Calculated properties

When a Σ5 twist grain boundary on the (100) plane of nickel decorated with boron is calculated with our DFT code (PBE), the grain boundary segregation energy is -1.73 eV per solute, the grain boundary embrittling potency is -0.934 eV per solute and the segregation energy for the most loosely bound solute is -1.73 eV.

We ran PBE on Nb Σ3(111) with B and found that its grain boundary segregation energy is -1.41 eV per solute, its grain boundary embrittling potency is -1.11 eV per solute, its segregation energy for the most loosely bound solute is -1.41 eV and its GB expansion is 0.342 Å.

We ran VASP (PBEsol) on Fe Σ3(112) with Hf and found that its grain boundary segregation energy is -0.381 eV per solute, its segregation energy for the most loosely bound solute is -0.381 eV and its GB expansion is 0.889 Å.

We ran PBE on Ta Σ3(111) with Al and found that its grain boundary segregation energy is -1.20 eV per solute, its grain boundary embrittling potency is -0.285 eV per solute, its segregation energy for the most loosely bound solute is -1.20 eV and its GB expansion is 0.518 Å.

When the (Sn, Ti)-codoped Σ3(111) GB of Fe is calculated with VASP (PBEsol), the grain boundary segregation energy is -0.924 eV per solute and the GB expansion is 1.39 Å.

We ran spin-polarised PBE on the Σ5(310) grain boundary of iron doped with two boron atoms and found that its grain boundary segregation energy is -2.70 eV per solute, its grain boundary embrittling potency is -1.12 eV per solute, its segregation energy for the most loosely bound solute is -2.68 eV and its GB expansion is 0.520 Å.

When a Σ5(210) boundary in copper decorated with boron and niobium is calculated with our DFT code (PBE), the grain boundary segregation energy is -1.60 eV per solute, the grain boundary embrittling potency is -0.718 eV per solute and the GB expansion is 0.945 Å.

We ran our DFT code (PBE) on Co Σ5(310) with Y and found that its grain boundary segregation energy is -2.15 eV per solute, its segregation energy for the most loosely bound solute is -2.15 eV and its GB expansion is 1.39 Å.

We ran spin-polarised PBE on a Σ5(310) boundary in iron decorated with carbon and molybdenum and found that its grain boundary segregation energy is -0.992 eV per solute, its grain boundary embrittling potency is -0.483 eV per solute, its segregation energy for the most loosely bound solute is -0.325 eV and its GB expansion is 0.934 Å.

We ran our DFT code (PBE) on Fe Σ5(210) with Be and found that its grain boundary segregation energy is -0.996 eV per solute, its grain boundary embrittling potency is -0.517 eV per solute, its segregation energy for the most loosely bound solute is -0.996 eV and its GB expansion is 0.682 Å.

When Ir Σ5(310) with Hf is calculated with our DFT code (PBE), the grain boundary segregation energy is -1.56 eV per solute, the grain boundary embrittling potency is -1.01 eV per solute, the segregation energy for the most loosely bound solute is -1.56 eV and the GB expansion is 1.08 Å.

We ran our DFT code (PBE) on the Σ5(210) grain boundary of tantalum doped with two nitrogen atoms and found that its grain boundary segregation energy is -0.486 eV per solute and its grain boundary embrittling potency is -0.451 eV per solute.

When the W-doped Fe Σ3(111) grain boundary is calculated with our DFT code (PBE), the grain boundary segregation energy is -0.362 eV per solute, the grain boundary embrittling potency is -0.496 eV per solute, the segregation energy for the most loosely bound solute is -0.362 eV and the GB expansion is 0.813 Å.

We ran PBE on Ni Σ5(310) with B and Zr and found that its grain boundary segregation energy is -1.56 eV per solute, its grain boundary embrittling potency is -0.585 eV per solute and its segregation energy for the most loosely bound solute is -1.18 eV.

We ran PBE on Ru Σ7(21-30) GB + 2B and found that its grain boundary segregation energy is -1.92 eV per solute, its grain boundary embrittling potency is -0.201 eV per solute, its segregation energy for the most loosely bound solute is -1.82 eV and its GB expansion is 0.435 Å.

We ran PBE on V Σ5(310) GB + C and found that its grain boundary segregation energy is -1.52 eV per solute, its grain boundary embrittling potency is -1.20 eV per solute, its segregation energy for the most loosely bound solute is -1.52 eV and its GB expansion is 0.234 Å.

When Cu Σ5(210) with B and Hf is calculated with VASP (PBEsol), the grain boundary segregation energy is -1.65 eV per solute, the grain boundary embrittling potency is -0.675 eV per solute and the GB expansion is 0.959 Å.